According to HSE06, orthorhombic CsRb2AgF4 (cesium rubidium silver fluoride) (No. 44) has an E_f of -2.3 eV/atom.
At the r2SCAN+SOC level, tetragonal PtCu intermetallic (No. 99) shows a V/N of 13 Å³ per atom.